Yb2Pd3Ir in R-3m / optB88-vdW (remark: doubtful: it includes the strain energy of another functional's geometry) / energy of mixing from YbIr2 and YbPd2 in the Fd-3m structure: 37.99 meV/atom